{"formula": "PtNiGeSi", "sg": "Pmc21", "case": "(001) biaxial strain, ε = +0.5%", "xc": "vdW-DF-C09", "calculated band gap [eV]": 0.00}
{"formula": "Ge2Bi2SeTe4", "sg": "Cm", "case": "+2% biaxial strain in the (001) plane", "xc": "PET-MAD-S 1.6 (machine-learned potential)", "atomic volume [A^3/atom]": 33.6}
{"formula": "Pb8SSe7", "sg": "Amm2", "xc": "rev-vdW-DF2", "atomic volume [A^3/atom]": 29.1}
{"formula": "Co2PtPd", "sg": "Pmmm", "case": "(001) biaxial strain, ε = +1.5%", "xc": "DFT (PBEsol)", "unit-cell edge length a [Å]": 2.679, "cell length b [Å]": 3.726, "unit-cell parameter c [Å]": 5.234, "calculated density [g/cm^3]": 13.33, "average nearest-neighbor distance ⟨dNN⟩ [Å]": 2.601, "smallest first-neighbour distance of palladium [Å]": 2.617}
{"formula": "Mg3Sn", "sg": "Pm-3m", "xc": "DFT (PBE)", "lowest optical phonon frequency at Γ (imaginary shown as negative) [cm^-1]": 123.0}
{"formula": "Sr2HfZrO6", "sg": "I4/m", "case": "+1.6% biaxial strain in the (001) plane", "xc": "DFT (PBEsol)", "total energy per atom referenced to zero strain [meV/atom]": 6.049, "⟨σ∥⟩ (tension positive) [GPa]": 4.649}
{"formula": "PdCoSi4", "sg": "P4/mmm", "case": "(001) biaxial strain, ε = +2.25%", "xc": "DFT (r2SCAN)", "lowest optical phonon frequency at Γ (imaginary shown as negative) [cm^-1]": 143.3}
{"formula": "HfWTa2Si4", "sg": "Pm", "xc": "WC", "D(E) averaged from about 0.2 eV below to about 0.2 eV above EF [states/eV per atom]": 0.484}